Simulation summary

With rVV10, we obtain for hexagonal Sb2Te (P-3m1) (-3% uniaxial strain along [11-20]) an electronic DOS in a window of about ±0.2 eV centered on the Fermi energy of 0.081 states/eV per atom, an energy difference ΔE with respect to the unstrained lattice of 4.708 meV/atom and a uniaxial stress (tension positive) of -1.402 GPa. With PET-OMat-S (machine-learned potential), we obtain for PbSnHgTe3 (Imm2) a ΔHf of -0.2 eV atom⁻¹. With r²SCAN+D3(BJ), we obtain for C2CuN2Se2 (C2/m, no. 12) (pressurized to 2 GPa) a spin polarisation of the electronic states near the Fermi level of -10.52 %. Calculations on TaY2P3O (Immm, no. 71) with HSE yield a ΔHf of -1.5 eV atom⁻¹. Calculations on SnHg5S3TeSe2 (Cm) with PET-OMat-S (machine-learned potential) yield an atomic volume of 27 Å³/atom. With DFT-LDA, we obtain for Al9Mn2Sr (P6/mmm, no. 191) an electronic DOS in a window of about ±0.4 eV centered on the Fermi energy of 0.561 states/eV per atom, a spin polarisation of the electronic states near the Fermi level of -22.32 % and a maximum site-projected spin moment of 1.154 μ_B. With HSEsol, we obtain for TiCoNiCu (Pmmm) an atomic volume of 11 Å³/atom. Calculations on SrLi2GeSe4 (I-42m, no. 121) (pressurized to 0.5 GPa) with HSE yield a theoretical bandgap energy of 2.3 eV. With PBEsol+D3(BJ), we obtain for C4H6N6S3 (C2/c, no. 15) a directionally averaged hole effective mass (harmonic mean) of 1.995 m₀. Calculations on Sc3IrO6 (R-3) (+1% biaxial strain in the (0001) plane) with r²SCAN yield an atomic volume of 12 Å³/atom. With r²SCAN, we obtain for Al5PtCo2Rh2 (C2/m, no. 12) (remark: doubtful: it includes the strain energy of another functional's geometry) a ΔHf of -0.9 eV atom⁻¹. Calculations on MnCrVGe (F-43m, no. 216) (uniaxially strained by -3.6% along [110]) with r²SCAN (remark: doubtful) yield an atomic volume of 12 Å³/atom. Calculations on La3Te4 (I-43d) with HSE12 yield a theoretical bandgap energy of 0.0 eV. Calculations on Pd6FeHf (P4/mmm, no. 123) with r²SCAN+rVV10 yield an atomic volume of 15 Å³/atom. With GGA-PBEsol, we obtain for V3Ti3CN5 (P3m1, no. 156) an electronic DOS in a window of about ±0.4 eV centered on the Fermi energy of 0.579 states/eV per atom. With SevenNet-0 (machine-learned potential), we obtain for NiBa4SbO8 (Cmmm, no. 65) an atomic volume of 17 Å³/atom.